Computed values

compound; space group; theory; result
BaHf₆Ta₂Sb₄S₂₄; P3̄1m; DFT-r2SCAN; "mean surface energy of the equilibrium shape 0.18 J/m²; share of the equilibrium shape on its main form of face 61 %; flatness of the equilibrium shape 3.88; elongation of the equilibrium shape 1; sphericity of the equilibrium shape 0.68; formation energy of a 5 nm particle -1.215 eV per atom"
Co₂Zn; P4₃2₁2; DFT-r2SCAN; formation energy 0.03 eV/atom
NiTi₄S₈; F4̄3m; DFT-r2SCAN; formation energy -1.41 eV/atom
Cr₈PaSn₈As₇O₄₈; C2; r2SCAN+U; formation energy -1.96 eV/atom